DFT results

formula; system; method; remark; Franck–Condon shift dFC in charge state 0, from the geometry of charge state -1 [eV]; Huang–Rhys factor for lattice relaxation after the charge-state change -1 → 0, evaluated in charge state 0; effective vibrational energy ħΩ of the charge 0 state along the 0/-1 configuration coordinate [meV]; Franck–Condon shift dFC in charge state -1, from the geometry of charge state 0 [eV]; Huang–Rhys factor for lattice relaxation after the charge-state change 0 → -1, evaluated in charge state -1; effective vibrational energy ħΩ of the charge -1 state along the 0/-1 configuration coordinate [meV]
c-silicon; defect pair of boron at a substitutional site and nitrogen at a substitutional site, spin state with total moment 0 μB for defect charge 0 and 1 μB for defect charge -1; HISS; such values missed their lab check; 0.10; 2.7; 38; 0.09; 2.5; 34